{"formula": "Cd2Sn2SbAs3", "sg": "C2", "case": "(100) surface", "xc": "r²SCAN+rVV10", "surface energy per unit area [J/m2]": 0.66}
{"formula": "Ti7TaC8", "sg": "Fm-3m", "xc": "the Boltzmann equation for a metal (on r²SCAN's electron-phonon coupling, with PBEsol's spin-orbit correction)", "electronic mean free path ℓ at room temperature [nm]": 13.7, "phonon contribution to the electrical resistivity at room temperature [uOhm cm]": 13.67, "r2SCAN resistivity of a square wire of width 8 nm at room temperature, including any spin-orbit correction [uOhm cm]": 23.3, "Drude momentum relaxation time of electrons at room temperature in r2SCAN, with any spin-orbit coupling correction included [fs]": 18.2, "r2SCAN electrical resistivity anisotropy ratio (max/min, including any SOC correction)": 1.00, "minimum over directions of the phonon-limited resistivity ρ at room temperature (r2SCAN, with SOC correction if any) [uOhm cm]": 13.67}
{"formula": "Pt", "sg": "Fm-3m", "xc": "isotropic Eliashberg theory in PBEsol", "isotropic Eliashberg Tc [K]": 0.7, "experimental value": "superconducting temperature = 0.0019 K (only powdered Pt superconducts)"}
{"formula": "Cu2BeSiTe4", "sg": "I-42m", "case": "temperature: 300, grain: 20, mass of: Be, mass: 112.4", "xc": "Boltzmann equation in r²SCAN+rVV10, with Be's mass set to 112.4", "direction-averaged κL (20 nm grains, 300 K, r²SCAN phonon BTE, one element's mass changed) [W/mK]": 2.31}
{"formula": "NbMoTe4", "sg": "P-6m2", "xc": "rev-vdW-DF2", "magnetic moment [Bohr magnetons per atom]": 0.00}
{"formula": "Zn3Te2Se", "sg": "Cc", "xc": "AMSET without the carriers' screening of phonons (r²SCAN's bands fitted to HSE06's, with spin-orbit coupling)", "AMSET-calculated hole mobility μh at 600 K [cm2/V·s]": 28, "AMSET-calculated p-type power factor maximized over carrier concentration at 600 K [μW/(cm K²)]": 13.0, "AMSET thermopower at 600 K for 10¹⁹ cm⁻³ hole doping [μV K⁻¹]": 377, "dimensionless figure of merit at 600 K, optimized over hole concentration, for an assumed phonon thermal conductivity": 0.53, "hole drift mobility along the second-best axis at T = 600 K from AMSET [cm2/V·s]": 26, "polar optical phonon scattering rate of holes in the pure crystal at 600 K [per ps]": 101.6}
{"formula": "CaGa2N2", "sg": "R-3m", "xc": "r²SCAN", "theoretical density [g cm⁻³]": 5.22, "decomposition energy (negative if stable) [meV per atom]": 15, "E_coh [eV/atom]": 4.23}
{"formula": "ErCdGa", "sg": "P-62m", "xc": "r²SCAN", "remark": "4f moments left out", "magnetic moment [Bohr magnetons per atom]": 0.00}